Simulation summary

formula; space group; method; remark; onset of direct absorption at 1 per μm [eV]; calculated onset above band gap [eV]; onset of direct absorption at 10 per μm [eV]; direct absorption at 589 nm [per μm]; efficiency of an ideal solar cell 0.5 μm thick by direct absorption [%]
monoclinic BePuO4(OH); C2/c; r2SCAN shifted to the HSE06 gap; -; 3.02; 0.08; 3.28; 0.00; 4.2
C18H24N2O10S2; P-1; r2SCAN+rVV10 shifted to the HSE06 gap; -; 3.95; 0.00; 3.97; 0.00; 0.0
monoclinic C21H17AsO; P21; r2SCAN+rVV10 shifted to the HSE06 gap; -; 3.27; 0.04; 3.27; 0.00; 2.0
tetragonal Sr2SeO5; I4mm; r2SCAN shifted to the HSE06 gap; -; 4.79; 0.97; 5.61; 0.00; 0.0
orthorhombic FrMgVF6; Imma; r2SCAN+U shifted to the HSE06 gap; -; 6.35; 2.59; 6.72; 0.00; 0.0
tetragonal AgCdFeF6; P42nm; r2SCAN+U shifted to the HSE06 gap; -; 3.30; 0.03; 3.34; 0.00; 2.0
monoclinic BiRhCl6; C2; r2SCAN+rVV10 shifted to the HSE06 gap; -; 2.95; 0.25; 4.42; 0.00; 4.4
monoclinic BiTa3O9; P21/m; r2SCAN shifted to the HSE06 gap; -; 4.51; 0.22; 4.83; 0.00; 0.0
orthorhombic CsBeAsO4; Pna21; r2SCAN shifted to the HSE06 gap; -; 7.01; 0.85; 7.37; 0.00; 0.0
monoclinic Rb3PmAc2Se6; C2/m; r2SCAN+rVV10 shifted to the HSE06 gap; 4f levels left out; 3.38; 0.30; 3.53; 0.00; 1.7
NaNiF3; Cmcm; r2SCAN+U shifted to the HSE06 gap; -; 6.43; 0.14; 6.72; 0.00; 0.0
C10H8CaF4O6; C2/c; r2SCAN+rVV10 shifted to the HSE06 gap; -; 4.49; 0.00; 4.57; 0.00; 0.0
hexagonal NaAs4O6At; P6/mmm; r2SCAN+rVV10 shifted to the HSE06 gap; -; 3.77; 0.48; 3.80; 0.00; 0.3
tetragonal KAlSnS4; I-4; r2SCAN+rVV10 shifted to the HSE06 gap; -; 4.13; 0.11; 4.28; 0.00; 0.0
Cs2UO2F4; C2/m; r2SCAN shifted to the HSE06 gap + SOC; -; 5.96; 1.24; 6.41; 0.00; 0.0
triclinic CsIn2PuCl6; P1; r2SCAN+rVV10 shifted to the HSE06 gap; -; 3.96; 0.81; 5.69; 0.00; 0.5
monoclinic Mn3Ga2Br8; C2/m; r2SCAN+U+rVV10 shifted to the HSE06 gap; -; 4.00; 0.16; 4.26; 0.00; 0.0
orthorhombic NaScP2S6; Fdd2; r2SCAN shifted to the HSE06 gap; -; 3.82; 0.06; 3.88; 0.00; 0.2
MgNiO2; P4/mmm; r2SCAN+U shifted to the HSE06 gap; -; 5.18; 0.45; 5.22; 0.00; 0.0
orthorhombic ScRhO3; Cmcm; r2SCAN shifted to the HSE06 gap; -; 3.57; 0.27; 3.78; 0.00; 1.0
orthorhombic BaDy2NiO5; Immm; r2SCAN+U shifted to the HSE06 gap; 4f levels left out; 4.57; 0.94; 5.06; 0.00; 0.0
rhombohedral C12H12CrO6; R3; r2SCAN+rVV10 shifted to the HSE06 gap; -; 4.41; 0.01; 4.41; 0.00; 0.0
Na3MnCr3O8; R-3m; r2SCAN+U shifted to the HSE06 gap; -; 3.22; 0.06; 3.60; 0.00; 2.6
monoclinic CsRb2Tl3Cl6; C2/m; r2SCAN+rVV10 shifted to the HSE06 gap; -; 4.78; 0.43; 5.28; 0.00; 0.0